Calculated properties

1. wurtzite GaN, H–N complex (H_i–N_i), defect charge 0, C1 point symmetry: HSE06 at r2SCAN's lattice bond length H-N (at the defect) 1.023 Å, distance H···N (to the nearest acceptor that the defect's H faces) 2.105 Å, bond length N-N (at the defect) 1.426 Å
2. wurtzite AlN, vacancy–H complex (Vac_Al–H_i), charge state 0, Cs symmetry: RPBE at r2SCAN's lattice (remark: the ground state's spin is unsure) bond length H-N (at the defect) 1.030 Å, distance H···N (to the nearest acceptor that the defect's H faces) 2.487 Å
3. hexagonal BN, vacancy–H complex (Vac_B–H_i), at the measured lattice, charge -2, C1 symmetry: RPBE (remark: the structure may be metastable in r2SCAN) bond length H-N (at the defect) 1.069 Å, distance H···N (to the nearest acceptor that the defect's H faces) 1.619 Å
4. sinoite (N2OSi2), Al–H complex (Al_Si–H_i), defect charge 0, C1 point symmetry: RPBE at r2SCAN's lattice bond length H-N (at the defect) 1.036 Å, distance H···O (to the nearest acceptor that the defect's H faces) 2.479 Å